First-principles data

low-density a-InGaZnO4 model with ρ = 5.53 g·cm⁻³, O atom (bonded to 3 In and 1 Zn; 3.17 Å from the defect) at an O vacancy holding one H (charge +1; as H on metal; the missing O was bonded to 3 In and 1 Ga; nearest metals Ga at 1.9 Å, In at 2.2 Å, In at 2.4 Å, In at 2.6 Å and Zn at 3.3 Å) by DFT-r2SCAN (remark: such values missed their lab check; a learned potential made the glass; includes a lasting rearrangement of the glass) => ¹⁷O quadrupolar coupling constant C_Q -1.58 MHz, electric field gradient asymmetry parameter 0.20
amorphous In-Ga-Zn-O (In:Ga:Zn = 1:1:2), O atom (bonded to 1 In and 3 Zn at 1.94 to 2.21 Å), no defects, quench #4 by LAK on r2SCAN geometries (remark: such values missed their lab check; a learned potential made the glass) => ¹⁷O quadrupolar coupling constant C_Q 1.57 MHz